First-principles data

formula, symmetry, case, functional, remark, result
Y3PSb2, I4/mmm, "(100) surface plane, 4.2 Å film", HLE17, -, electron affinity 4.18 eV
ScPd5Ag2, I4/mmm, "(100) surface, 9.9 Å film", WC, doubtful: it includes the strain energy of another functional's geometry, surface energy 1.71 J/m²